First-principles data

orthorhombic YWC2 (Pnma, #62) by r2SCAN -> middle principal plasma frequency normalised by the highest 0.88, solar absorption efficiency of a flat surface 50 %, light transmittance τv of a layer of thickness 200 nm under daylight illumination 0.00 %, plasmonic figure of merit −ε′/ε″ at 555 nm 0.00, reflectivity R(λ = 555 nm) 47 %, reflectivity difference ΔR between polarisations at λ = 555 nm 6 points
rhombohedral Ni4Al3Ge (R-3m, #166) by r2SCAN -> middle principal plasma frequency normalised by the highest 1, solar absorption efficiency of a flat surface 40 %, light transmittance τv of a layer of thickness 10 nm under daylight illumination 27.9 %, plasmonic figure of merit −ε′/ε″ at 555 nm 0.00, reflectivity R(λ = 555 nm) 47 %, reflectivity difference ΔR between polarisations at λ = 555 nm 2 points
Fe13Co3 (P4/mmm) by r2SCAN -> middle principal plasma frequency normalised by the highest 0.98, solar absorption efficiency of a flat surface 39 %, light transmittance τv of a layer of thickness 10 nm under daylight illumination 24 %, plasmonic figure of merit −ε′/ε″ at 633 nm 0.05, reflectivity R(λ = 633 nm) 54 %, reflectivity difference ΔR between polarisations at λ = 633 nm 1 points
tetragonal Sm2Cu2Cd (P4/mbm, #127) by r2SCAN -> middle principal plasma frequency normalised by the highest 0.92, solar absorption efficiency of a flat surface 39 %, light transmittance τv of a layer of thickness 10 nm under daylight illumination 37 %, plasmonic figure of merit −ε′/ε″ at 633 nm 0.42, reflectivity R(λ = 633 nm) 54 %, reflectivity difference ΔR between polarisations at λ = 633 nm 2 points
hexagonal Pr2AgSi3 (P6/mmm, #191) by r2SCAN -> middle principal plasma frequency normalised by the highest 1, solar absorption efficiency of a flat surface 50 %, light transmittance τv of a layer of thickness 10 nm under daylight illumination 27 %, plasmonic figure of merit −ε′/ε″ at 300 nm 0.149, reflectivity R(λ = 300 nm) 48 %, reflectivity difference ΔR between polarisations at λ = 300 nm 14 points
orthorhombic Sc3Pt4In (Pmma, #51) by r2SCAN -> middle principal plasma frequency normalised by the highest 0.81, solar absorption efficiency of a flat surface 34 %, light transmittance τv of a layer of thickness 10 nm under daylight illumination 55 %, plasmonic figure of merit −ε′/ε″ at 633 nm 1.17, reflectivity R(λ = 633 nm) 66 %, reflectivity difference ΔR between polarisations at λ = 633 nm 4 points
tetragonal Nb5W3 (P4/mmm, #123) by r2SCAN -> middle principal plasma frequency normalised by the highest 1, solar absorption efficiency of a flat surface 33 %, light transmittance τv of a layer of thickness 200 nm under daylight illumination 0.00 %, plasmonic figure of merit −ε′/ε″ at 555 nm 0.07, reflectivity R(λ = 555 nm) 57 %, reflectivity difference ΔR between polarisations at λ = 555 nm 0 points
cubic In5Se8 (F-43m, #216) by r²SCAN+rVV10 -> middle principal plasma frequency normalised by the highest 1, solar absorption efficiency of a flat surface 76 %, light transmittance τv of a layer of thickness 10 nm under daylight illumination 73 %, plasmonic figure of merit −ε′/ε″ at 633 nm 0.00, reflectivity R(λ = 633 nm) 22 %, reflectivity difference ΔR between polarisations at λ = 633 nm 0 points